When the (100) surface of Cd2Zn3SSe4 (C2) (4.6 Å film) is calculated with PBEsol, the E_surf is 0.61 J m⁻².
When ScCuSSe (C2/m) is calculated with HSEsol, the calculated band gap is 1.73 eV.
When ZrPd6Au2 (C2/m, No. 12) is calculated with PBEsol, the formation energy per atom is -0.43 eV per atom.
When the (110) face of Sc2RuNi (P4/mmm, No. 123) (13.5 Å film) is calculated with r2SCAN, the average nearest-neighbour interatomic distance is 2.673 Å, the z_max − z_min of the slab's atomic positions is 11.30 Å and the shortest nearest-neighbor distance is 2.575 Å.
When a W_{V} center (site 1 of 4) in V2O3F3 (P1, No. 1) (1 in 12) is calculated with r2SCAN+rVV10 (remark: doubtful: it includes the strain energy of another functional's geometry), the substitution energy E_sub is 0.66 eV.
We ran HSE06 on W2S5O (C2/m, No. 12) (remark: doubtful: it relaxed to a cell whose proportions differ from the given one's by over 8%) and found that its excess enthalpy over a mechanical mixture of P4/nmm WO3 and P4/nmm WS3 is 15.38 meV per atom.
When the (100) surface of MgPdGa (I4mm) (6.5 Å film) is calculated with r2SCAN, the average nearest-neighbour interatomic distance is 2.608 Å, the z_max − z_min of the slab's atomic positions is 4.896 Å and the shortest nearest-neighbor distance is 2.525 Å.
We ran r2SCAN+SOC on the (100) face of ordered InP0.2As0.8 (I4/mmm, No. 139) (4.0 Å film) and found that its DOS within ~0.2 eV of EF is 0.277 states/eV per atom.
When a neutral Sb vacancy in Sc6WSb2 (P31m) (27-atom cell, from the pure elements) is calculated with SevenNet-l3i5 (machine-learned potential), the E_f is 3.12 eV.
We ran r2SCAN on a neutral V_{Ti} center (site 3 of 3) in ordered Zr0.25Ti0.75Fe (P4/mmm, No. 123) (32-atom cell) (remark: doubtful) and found that its DOS within ~0.4 eV of EF is 0.451 states/eV per atom.
We ran r2SCAN on a neutral B_{i} center in UGa3 (Pm-3m, No. 221) (32-atom cell, U-rich) (remark: doubtful: it includes the strain energy of another functional's geometry) and found that its E_f is 1.64 eV.
We ran HSE06 on the (110) face of Co2Pt3 (I4/mmm, No. 139) (3.8 Å film) (remark: doubtful) and found that its vacuum work function is 5.15 eV.